We ran r2SCAN+U on Cs₂TlFeF₆ (No. 225) and found that its vibrational free energy F_vib at T = 50 K is 31 meV atom⁻¹, its vibrational free energy F_vib at T = 100 K is 24 meV atom⁻¹, its vibrational free energy F_vib at T = 200 K is -1 meV atom⁻¹, its vibrational free energy F_vib at T = 298 K is -37 meV atom⁻¹, its vibrational free energy F_vib at T = 600 K is -189 meV atom⁻¹ and its vibrational free energy F_vib at T = 1000 K is -449 meV atom⁻¹.
When MgBe2As2 (P-3m1) is calculated with r²SCAN, the vibrational free energy F_vib at T = 50 K is 50 meV atom⁻¹, the vibrational free energy F_vib at T = 100 K is 48 meV atom⁻¹, the vibrational free energy F_vib at T = 200 K is 36 meV atom⁻¹, the vibrational free energy F_vib at T = 298 K is 15 meV atom⁻¹, the vibrational free energy F_vib at T = 600 K is -88 meV atom⁻¹ and the vibrational free energy F_vib at T = 1000 K is -283 meV atom⁻¹.
When Hg₃CdS₄ (No. 31) is calculated with r2SCAN+rVV10, the vibrational free energy F_vib at T = 50 K is 26 meV atom⁻¹, the vibrational free energy F_vib at T = 100 K is 18 meV atom⁻¹, the vibrational free energy F_vib at T = 200 K is -11 meV atom⁻¹, the vibrational free energy F_vib at T = 298 K is -50 meV atom⁻¹, the vibrational free energy F_vib at T = 600 K is -214 meV atom⁻¹ and the vibrational free energy F_vib at T = 1000 K is -489 meV atom⁻¹.
When RbInP2O7 (P21/c) is calculated with r²SCAN, the vibrational free energy F_vib at T = 50 K is 86 meV atom⁻¹, the vibrational free energy F_vib at T = 100 K is 84 meV atom⁻¹, the vibrational free energy F_vib at T = 200 K is 73 meV atom⁻¹, the vibrational free energy F_vib at T = 298 K is 56 meV atom⁻¹, the vibrational free energy F_vib at T = 600 K is -30 meV atom⁻¹ and the vibrational free energy F_vib at T = 1000 K is -194 meV atom⁻¹.